First-principles data

crystal	system	method	remark	ΔE of ligand uptake [eV]
amorphous HfO2 with 6.7×10¹⁴ F atoms/cm²	reaction Hf(OCH3)3* + F* + CH3OH(g) → Hf(OCH3)4* + HF(g) at a top Hf atom (originally bonded to 5 F and 1 O), 1.19 nm² surface cell	rev-vdW-DF2//r2SCAN+rVV10	not checked against measurements; one patch of a glass that a learned potential made; the surface is metastable, as it has a lower form	0.28
β-ZrF4 (-111) surface	reaction Zr(C2H5)* + F* + C2H6(g) → Zr(C2H5)2* + HF(g) at a top Zr atom (originally bonded to 6 F), 1.80 nm² surface cell	HSE06-D3(BJ)//r2SCAN+rVV10	not checked against measurements	2.71
α-AlF3(01-12), five-coordinated site	reaction Al* + pyridine(g) → Al(py)* (py = pyridine) at a top Al atom (originally bonded to 5 F), 1.92 nm² surface cell	ωB97M-V//r2SCAN+rVV10	not checked against measurements	-2.22
amorphous HfF4	reaction Hf* + F* + CH4(g) → Hf(CH3)* + HF(g) at a top Hf atom (originally bonded to 6 F), 1.39 nm² cell	rev-vdW-DF2//r2SCAN+rVV10	not checked against measurements; one site of one small amorphous model	2.30